Q: What does HSE06 give for Mg<sub>2</sub>NiAg (Fm-3m)?
A: The bulk modulus is 77 GPa.

Task: estimate the SevenNet-0 (machine-learned potential) result for Y<sub>3</sub>Pt<sub>2</sub>In<sub>3</sub> (P-62m).
Answer: bulk modulus 77 GPa

Q: What does r²SCAN give for In2Al4As3Bi3 (P3m1) (on the lattice of In2Al4As3Sb3)?
A: The bulk modulus is 63 GPa.

Task: estimate the GGA-PBEsol result for VIrRhCo (Pmmm).
Answer: bulk modulus 304 GPa

Q: What does MACE-MPA-0 (machine-learned potential) give for YHfPt<sub>6</sub> (P4/mmm)?
A: The bulk modulus is 218 GPa.

Q: What does PET-OMat-S (machine-learned potential) give for TiRhCoIn (I-4m2)?
A: The bulk modulus is 161 GPa.

Task: estimate the HSE06 result for CoNiAl<sub>2</sub> (Fm-3m).
Answer: bulk modulus 152 GPa

Task: estimate the r²SCAN result for Fe2CoPt2Ni (P4mm).
Answer: bulk modulus 209 GPa